First-principles data

Task: estimate the TASK on r²SCAN geometries result for AlN (P63mc) with Si on 2.78% of the Al sites (1.3×10²¹ cm⁻³) (periodic array of neutral dopants, at the undoped r2SCAN lattice, site symmetry m, no spin-orbit coupling) (remark: not checked against measurements; another form is close in energy, and other methods may prefer it).
Answer: electron–dopant coupling strength (RMS matrix element × cell volume, Δk = 0.63 Å⁻¹, 0.80 eV from the CB edge) 47 eV Å³

Task: estimate the DFT (r2SCAN) result for cubic SrTiO3 (Pm-3m) with Cl on 1.23% of the O sites (6.2×10²⁰ cm⁻³) (periodic array of neutral dopants, at the undoped r2SCAN lattice, no spin-orbit coupling) (remark: not checked against measurements; forms that distort the whole host were lower).
Answer: electron–dopant coupling strength (RMS matrix element × cell volume, Δk = 0.54 Å⁻¹, 0.04 eV from the CB edge) 12 eV Å³

Task: estimate the LAK on r²SCAN geometries result for germanium-doped TiO2 in the anatase (I41/amd) structure (Ge on 6.25% of Ti sites, 1.8×10²¹ Ge atoms per cm³) (periodic array of neutral dopants, at the undoped r2SCAN lattice, no spin-orbit coupling) (remark: not checked against measurements).
Answer: electron–dopant coupling strength (RMS matrix element × cell volume, Δk = 0.66 Å⁻¹, 0.12 eV from the CB edge) 38 eV Å³

Task: estimate the HSE06 on r²SCAN geometries result for Nb-doped cubic SrTiO3 (Pm-3m) with 6.25% of the Ti sites substituted (1.0×10²¹ cm⁻³) (periodic array of neutral dopants, at the undoped r2SCAN lattice, no spin-orbit coupling) (remark: not checked against measurements; forms that distort the whole host were lower).
Answer: electron–dopant coupling strength (RMS matrix element × cell volume, Δk = 0.80 Å⁻¹, 0.09 eV from the CB edge) 34 eV Å³

Q: What does DFT (r2SCAN) give for heavily sulfur-doped SnO2 (P42/mnm) with 1.04% oxygen-site substitution (5.7×10²⁰ cm⁻³) (periodic array of neutral dopants, at the undoped r2SCAN lattice, site symmetry m, no spin-orbit coupling) (remark: not checked against measurements; another form is close in energy, and other methods may prefer it)?
A: The electron–dopant coupling strength (RMS matrix element × cell volume, Δk = 0.57 Å⁻¹, 1.07 eV from the CB edge) is 28 eV Å³.

Q: What does TASK on r²SCAN geometries give for Nb-doped cubic SrTiO3 (Pm-3m) with 12.5% of the Ti sites substituted (2.1×10²¹ cm⁻³) (periodic array of neutral dopants, at the undoped r2SCAN lattice, no spin-orbit coupling) (remark: not checked against measurements; forms that distort the whole host were lower)?
A: The electron–dopant coupling strength (RMS matrix element × cell volume, Δk = 0.80 Å⁻¹, 0.09 eV from the CB edge) is 38 eV Å³.

Task: estimate the DFT (r2SCAN) result for GaN (P63mc) at a doping level of 2.7×10²¹ cm⁻³ (6.25% substitution of Ga by In) (periodic array of neutral dopants, at the undoped r2SCAN lattice, no spin-orbit coupling) (remark: not checked against measurements).
Answer: electron–dopant coupling strength (RMS matrix element × cell volume, Δk = 0.61 Å⁻¹, 1.21 eV from the CB edge) 38 eV Å³

Q: What does TASK on r²SCAN geometries give for Zr-doped cubic SrTiO3 (Pm-3m) with 6.25% of the Ti sites substituted (1.0×10²¹ cm⁻³) (periodic array of neutral dopants, at the undoped r2SCAN lattice, no spin-orbit coupling) (remark: not checked against measurements; forms that distort the whole host were lower)?
A: The electron–dopant coupling strength (RMS matrix element × cell volume, Δk = 0.80 Å⁻¹, 0.09 eV from the CB edge) is 70 eV Å³.

Q: What does TASK on r²SCAN geometries give for crystalline InGaZnO4 (R3m) at a substitutional Sc doping level of 1.4×10²¹/cm³ (Zn-site fraction 11.1%) (crystal with Ga and Zn in separate layers, periodic array of neutral dopants, at the undoped r2SCAN lattice, no spin-orbit coupling) (remark: not checked against measurements)?
A: The electron–dopant coupling strength (RMS matrix element × cell volume, Δk = 0.73 Å⁻¹, 1.51 eV from the CB edge) is 18 eV Å³.

Task: estimate the TASK on r²SCAN geometries result for Si-substituted GaSb (F-43m, Ga-site dopant fraction 6.25%, dopant concentration 1.1×10²¹ cm⁻³) (periodic array of neutral dopants, at the undoped r2SCAN+rVV10 lattice, no spin-orbit coupling) (remark: not checked against measurements).
Answer: electron–dopant coupling strength (RMS matrix element × cell volume, Δk = 1.03 Å⁻¹, 0.17 eV from the CB edge) 43 eV Å³

Q: What does TASK on r²SCAN geometries give for GaAlAs2:S (P-4m2, [S] = 6.8×10²⁰ cm⁻³, 3.12% of As sites) (ordered alloy, periodic array of neutral dopants, at the undoped r2SCAN lattice, no spin-orbit coupling) (remark: not checked against measurements)?
A: The electron–dopant coupling strength (RMS matrix element × cell volume, Δk = 1.11 Å⁻¹, 0.00 eV from the CB edge) is 92 eV Å³.

Q: What does LAK on r²SCAN geometries give for crystalline InGaZnO4 (R3m) at a substitutional Ce doping level of 1.4×10²¹/cm³ (In-site fraction 11.1%) (crystal with Ga and Zn in separate layers, periodic array of neutral dopants, at the undoped r2SCAN lattice, no spin-orbit coupling) (remark: not checked against measurements; dopant states pin the Fermi level, so the carrier count is an estimate)?
A: The electron–dopant coupling strength (RMS matrix element × cell volume, Δk = 0.73 Å⁻¹, 1.51 eV from the CB edge) is 29 eV Å³.